First-principles data

| Crystal | Space group | Theory | Result |
|---|---|---|---|
| ordered AlP<sub>0.6</sub>As<sub>0.4</sub> | #119 | PBEsol | total (electronic + ionic) dielectric constant 10.9 |
| ordered Mg<sub>0.5</sub>Zn<sub>0.5</sub>Te | #162 | r²SCAN | calculated bandgap energy 0.00 eV |